tetragonal Ni$_5$PdFe$_2$ in I4/mmm, tetragonal
functional: EAM (force field)
Voigt–Reuss–Hill shear modulus: 61.54 GPa
E$_{VRH}$: 162.3 GPa
max. Γ phonon freq. (computed cell): 301.6 1/cm
energy relative to the composition-weighted average of Ni$_3$Fe and Pd$_3$Fe in their Pm$\bar{3}$m forms: 32.18 meV atom⁻¹
ν$_{VRH}$: 0.318
polycrystalline longitudinal elastic wave velocity v$_l$: 5.044 km/s

(100)-oriented tetragonal VRh$_8$ surface in I4/mmm, tetragonal, 8.0 Å film
functional: DFT (r2SCAN)
γ$_{surf}$: 2.63 J m-2

MgCuSb in Pnma, Pd substituting for Cu, 1 in 8
functional: hybrid DFT (HSE06)
DOS near E$_F$ (about ±0.4 eV): 0.146 states/eV per atom

(100)-oriented tetragonal SrAg$_4$ surface in I4/mmm, tetragonal, 4.3 Å film
functional: r2SCAN+SOC
remark: doubtful
DOS near E$_F$ (about ±0.2 eV): 0.159 states/eV per atom

tetragonal Ta$_4$CoIr$_5$Al$_6$ in I$\bar{4}$2m, tetragonal
functional: DFT (PBEsol)
net magnetic moment μ: 0.06 μB per atom

Mg10LaPd2 in P-1, neutral Mg vacancy (10-fold site), 26-atom cell
functional: hybrid DFT (HSE06)
DOS near E$_F$ (about ±0.4 eV): 0.461 states/eV per atom

Fr2CuF6 in Fm-3m, Zn substituting for Cu, 1 in 4
functional: r2SCAN+rVV10
cell spin magnetic moment: 1 μB
maximum local spin moment: 0.507 μB

orthorhombic RhPd$_2$Cu$_5$ in Fmmm, orthorhombic, $\mathrm{Zn_{Rh}}$, 1 in 4
functional: MACE-MPA-0 (machine-learned potential)
substitution energy: -0.75 eV

(100)-oriented monoclinic Nb$_2$Ti$_3$C$_5$ surface in C2/m, monoclinic, 8.9 Å film
functional: DFT (r2SCAN)
nearest-neighbor distance averaged over all atoms: 2.069 Å
slab thickness between the outermost nuclei: 7.690 Å
shortest interatomic distance: 1.995 Å

monoclinic Ir$_4$Co in C2/m, monoclinic
functional: DFT (PBEsol)
remark: doubtful: it relaxed to a cell whose proportions differ from the given one's by over 8%
DOS near E$_F$ (about ±0.4 eV): 1.133 states/eV per atom
spin polarization near E$_F$: -0.47 %
maximum local spin moment: 1.036 μB

NaBaHgBi in F-43m, neutral Na vacancy, 32-atom cell
functional: hybrid DFT (HSE06)
calculated maximum gap around the Fermi energy: 0.898 eV
calculated E$_{gap}$ (HOMO-LUMO): 0.000 eV

tetragonal La$_2$Sc$_2$In$_2$O in I4/mmm, tetragonal, $\mathrm{V_{O}}$[0], 35-atom cell, from the pure elements
functional: MACE-MPA-0 (machine-learned potential)
formation enthalpy: 6.49 eV

tetragonal FePd$_8$ in I4/mmm, tetragonal, $\mathrm{O_{i}}$[0], 27-atom cell
functional: hybrid DFT (HSE06)
remark: doubtful
cell spin magnetic moment: 20.49 μB

monoclinic ordered GeS$_{0.375}$Se$_{0.5}$Te$_{0.125}$ in Pm, monoclinic, $\mathrm{Sn_{Ge}}$ (site 5 of 8), 1 in 16
functional: r2SCAN+rVV10
unit-cell edge length a: 9.038 Å
unit-cell parameter b: 3.794 Å
c lattice constant: 11.02 Å
⟨d$_{NN}$⟩ (dopant site, 3-fold coordination): 2.644 Å
relative change in volume per atom: 0.953 %

K6O2Se in P-31m
functional: DFT (PBEsol)
V/N: 31.3 Å³/atom

Y2HfN3 in P-3m1
functional: hybrid DFT (HSE06)
DOS near E$_F$ (about ±0.4 eV): 0.157 states/eV per atom

trigonal Pb$_2$CdSe$_3$ in P$\bar{3}$m1, trigonal
functional: HSE12
calculated electronic band gap: 1.14 eV

Ga3Al3P2As4 in Pmm2
functional: DFT (PBEsol)
formation energy: -0.41 eV atom⁻¹

BaCaCdSb2 in Cmc21
functional: DFT (PBEsol)
lowest q = 0 optical phonon frequency ν$_{opt}$ (minus sign if imaginary): 50.16 1/cm

baddeleyite-type TaNO, $\mathrm{La_{Ta}}$, 1 in 8
functional: hybrid DFT (HSE06)
calculated maximum gap around the Fermi energy: 2.959 eV
calculated E$_{gap}$ (HOMO-LUMO): 2.959 eV
expt.: undoped TaNO (P21/c): band gap = 2.5 eV

trigonal Ga$_{10}$Al$_6$PSe$_{13}$S$_2$ in P3m1, trigonal, middle pair
functional: HSE06+D3(BJ)
calculated maximum gap around the Fermi energy: 0.758 eV
calculated E$_{gap}$ (HOMO-LUMO): 0.758 eV

trigonal LiRhS$_2$ in P$\bar{3}$m1, trigonal
functional: HSE12s
V/N: 15.5 Å³/atom

full-Heusler TiMn2Ge in Fm-3m
functional: DFT (PBEsol)
net magnetic moment μ: 0.49 μB per atom

(010)-oriented orthorhombic LuPtAl surface in Pnma, orthorhombic, 8.7 Å film
functional: HSEsol+SOC
remark: doubtful: it includes the strain energy of another functional's geometry
γ$_{surf}$: 1.80 J m-2

(10$\bar{1}$0)-oriented hexagonal La$_3$RhPt$_2$In$_3$ surface in P$\bar{6}$2m, hexagonal, 13.3 Å film
functional: hybrid DFT (HSE06)
calculated electronic band gap: 0.00 eV

Sr2CaIn2As4 in C2/m, (010) surface, 8.5 Å film
functional: DFT (r2SCAN)
γ$_{surf}$: 0.77 J m-2

TaW$_2$SnS$_8$, $\mathrm{V_{S}}$[0] (next to 1 Ta and 2 W) in a sheet, 36-atom cell
functional: DFT (PBEsol)
DOS near E$_F$ (about ±0.4 eV): 0.362 states/eV per atom

SrB2PbO6 in R-3, neutral O vacancy, 40-atom cell, from the pure elements
functional: hybrid DFT (HSE06)
remark: doubtful: it includes the strain energy of another functional's geometry
formation enthalpy: 3.18 eV

(11$\bar{2}$0)-oriented hexagonal perovskite cesium vanadium trichloride surface, 14.4 Å film
functional: mBEEF
remark: not the ground state
CBM depth below vacuum: 2.48 eV

triclinic W$_2$NCl$_8$ in P$\bar{1}$, triclinic, $\mathrm{Br_{Cl}}$ (site 4 of 4), 1 in 24
functional: hybrid DFT (HSE06)
remark: doubtful: it includes the strain energy of another functional's geometry
substitution energy: 0.39 eV

cubic Co$_3$Sn$_7$ in Im$\bar{3}$m, cubic
functional: r2SCAN+SOC
DOS near E$_F$ (about ±0.4 eV): 0.417 states/eV per atom

Ag4Al3 in Immm, (100) surface, 7.6 Å film
functional: hybrid DFT (HSE06)
work function: 4.21 eV